1. tetragonal AlAgPdPt [P4mm, no. 99], neutral palladium antisite on the silver site, 32 atoms/cell: r2SCAN+SOC mean density of states in a window of roughly ±0.4 eV centred on E_F 0.277 states/eV per atom
2. cubic Fe4MoTa [F-43m, no. 216], rhenium-on-molybdenum substitution, 1 in every 4 substituted: DFT-PBEsol mean density of states in a window of roughly ±0.4 eV centred on E_F 1.391 states/eV per atom, DOS spin polarization near E_F 4.06 %, total spin magnetic moment of the cell 15.72 μ_B, maximum local spin moment 1.098 μ_B
3. rhombohedral Cu3Rh3S8 [R-3m, no. 166], phosphorus-on-sulfur substitution (next to 1 Cu and 3 Rh), 3.12% P-doped: hybrid DFT (HSE06) mean density of states in a window of roughly ±0.4 eV centred on E_F 0.341 states/eV per atom
4. trigonal TaZrHfS6 [P312, no. 149], neutral oxygen interstitial, 27 atoms/cell: HISS mean density of states in a window of roughly ±0.4 eV centred on E_F 0.252 states/eV per atom
5. hexagonal Sn2RhHf6 [P-62m, no. 189], neutral hafnium antisite on the tin site, 27 atoms/cell: hybrid DFT (HSE06) mean density of states in a window of roughly ±0.4 eV centred on E_F 0.620 states/eV per atom
6. trigonal PdZrMg [P31m, no. 157], niobium-on-zirconium substitution, 1 in every 9 substituted: hybrid DFT (HSE06) mean density of states in a window of roughly ±0.4 eV centred on E_F 0.636 states/eV per atom
7. Pd20Te7 [R-3], Bi substituting for Pd (site 3 of 4), 1 in 20: r2SCAN+SOC mean density of states in a window of roughly ±0.4 eV centred on E_F 0.454 states/eV per atom
8. tetragonal MoGeSi [P4/mmm, no. 123], manganese-on-molybdenum substitution (next to 8 Ge and 2 Si), 1 in every 8 substituted: DFT-PBEsol mean density of states in a window of roughly ±0.4 eV centred on E_F 0.218 states/eV per atom, DOS spin polarization near E_F 8.42 %, total spin magnetic moment of the cell 0.616 μ_B, maximum local spin moment 0.707 μ_B